First-principles data

compound & space group & method & result \\
\hline
NpYRb2Se4 & P2/m & HSE06 & calculated Eg^dir 1.60 eV \\
CuCm2O4 & I4/mmm & HSE06 & calculated Eg^dir 2.16 eV \\
Sr18Ni13O42 & P1 & r²SCAN+U & calculated Eg^dir 1.05 eV \\
CrMgYS4 & Imma & HSE06 & calculated Eg^dir 2.55 eV \\
C16H14Cl2O3 & P21 & HSE06 & calculated Eg^dir 3.33 eV; calculated band gap with SOC 3.33 eV \\
Bi2ZnTiO6 (bismuth zinc titanate) & Cm & r²SCAN+rVV10 & calculated Eg^dir 2.37 eV; calculated band gap with SOC 1.35 eV \\
AlMgLa3SrO8 & Amm2 & HSE06 & calculated Eg^dir 4.26 eV; calculated band gap with SOC 4.16 eV \\
RbPO2F2 (rubidium difluorophosphate) & Pnma & HSE06 & calculated Eg^dir 7.34 eV; calculated band gap with SOC 7.30 eV \\
KZn(HPO4)(H2PO4)·H2O & P-1 & HSE06 & calculated Eg^dir 6.52 eV; calculated band gap with SOC 6.52 eV \\
Ga2AgAsSe2 & I-4m2 & HSE06 & calculated Eg^dir 0.92 eV; calculated band gap with SOC 0.85 eV \\
Bi2ZnCa2 & Cmc21 & HSE06 & calculated Eg^dir 0.43 eV; calculated band gap with SOC 0.00 eV \\
C10H12Br2O2 & P-1 & HSE06 & calculated Eg^dir 3.26 eV; calculated band gap with SOC 3.26 eV \\
CrP4O12 & P-1 & HSE06 & calculated Eg^dir 1.48 eV \\
MnCd4S5 & R3m & HSE06 & calculated Eg^dir 2.32 eV \\
SnPaNa2Te4 & P2/m & HSE06 & calculated Eg^dir 1.17 eV \\
N2S3O2 & C2/c & r²SCAN+rVV10 & calculated Eg^dir 1.67 eV \\